ordered GeTe0.8Se0.2 (space group I4/mmm), neutral selenium vacancy (VSe), Se-rich
functional: r2SCAN+rVV10
remark: Another defect let the crystal relax to a form that is 18 meV per atom lower, so the crystal is unstable at 0 K, and these numbers are for the undistorted form
energy of formation with atoms fixed at their unrelaxed positions: 2.85 eV
total magnetic moment change ΔM: 0.0 Bohr magnetons

Ta4Ni3S16 (space group C2/m), neutral Ta vacancy, site 4i at 0.28 0 0.41, Ta-rich
functional: r2SCAN+rVV10
remark: Another defect let the crystal relax to a form that is 6 meV per atom lower, so the crystal may be unstable, though in a metal so small a gain may come from the sampling of k-points
energy of formation with atoms fixed at their unrelaxed positions: 7.20 eV
total magnetic moment change ΔM: 0.0 Bohr magnetons

monoclinic Cu2GeS3, interstitial sulfur (S_i), in the growth that favours it most
functional: r2SCAN with HSE06 band edges
remark: further charges may be stable
formation energy with the Fermi level at midgap: 2.64 eV

ordered Ga0.125Al0.875N (space group Cm), hydrogen interstitial defect (H_i)
functional: DD-RSH-CAM
(+/-) CTL above the VBM: 3.72 eV
(+/-) CTL below the CBM: 2.33 eV